Simulation summary

ReNi9Ga2 intermetallic (space group P4/mmm, #123) by r2SCAN -> formation energy -0.17 eV per atom
ZnCoTe2O6 (space group P2_1, #4) by r2SCAN+U -> formation energy -1.30 eV per atom
Ta2VOs3 intermetallic (space group P6_3/mmc, #194) by r2SCAN -> formation energy -0.26 eV per atom
VOBr2 (space group Imm2, #44) by r2SCAN+U+rVV10 -> formation energy -1.47 eV per atom
PdTeS (space group P212121) by r2SCAN+rVV10 -> formation energy -0.31 eV per atom
KTlGa2O4 (space group R-3) by r2SCAN -> formation energy -1.80 eV per atom
sodium titanium chloride (Na2TiCl4) (space group Pbam, #55) by r2SCAN+U -> formation energy -1.99 eV per atom
gold tantalum chloride (AuTaCl7) (space group P1, #1) by r2SCAN -> formation energy -1.18 eV per atom
SrEu(HF2)2F2 (space group P4mm, #99) by r2SCAN -> formation energy -3.17 eV per atom
P-Ti3AlC by r2SCAN -> formation energy -0.67 eV per atom
Ca3Cu3ZnAl intermetallic (space group Cmc2_1, #36) by r2SCAN -> formation energy -0.18 eV per atom
cesium lithium mercury sulfide (Cs2Li2Hg3S5) (space group Cm, #8) by r2SCAN -> formation energy -0.86 eV per atom
rubidium chromium fluoride (RbCrF4) (space group P4/mmm, #123) by r2SCAN+rVV10 -> formation energy -3.16 eV per atom
NaLiBa2F6 (space group I4/m) by r2SCAN -> formation energy -3.70 eV per atom
CrC2O4·2H2O (space group I222) by r2SCAN+U+rVV10 -> formation energy -1.21 eV per atom
orthorhombic SiP2 (space group Pnma, #62) by r2SCAN -> formation energy -0.16 eV per atom